Computed values

Within r²SCAN, the Si–H complex (Si(Y)–H(i)) in cubic O3Y2 (charge +2, C1 symmetry, local vibrational mode: the 3rd highest of 7, a bend or wag of H across its bond to O) is found to have a harmonic wavenumber of 909 cm-1, a harmonic wavenumber (D in place of the defect's H) of 668 cm-1 and a harmonic wavenumber (¹⁸O in place of ¹⁶O at an O 0.99 Å from the defect's H) of 907 cm-1. Within r²SCAN, cubic BP in F-43m, no. 216 (in shear on (111) along [11-2], other stresses relaxed) is found to have a distance between the B-P neighbours that the load stretches most (at 0% shear strain) of 1.964 Å, a distance between the B-P neighbours that the load stretches most (at 1.4% shear strain) of 1.968 Å, a distance between the B-P neighbours that the load stretches most (at 3.5% shear strain) of 1.975 Å, a distance between the B-P neighbours that the load stretches most (at 7% shear strain) of 1.987 Å, a distance between the B-P neighbours that the load stretches most (at 10.5% shear strain) of 1.999 Å and a distance between the B-P neighbours that the load stretches most (at 14% shear strain) of 2.011 Å.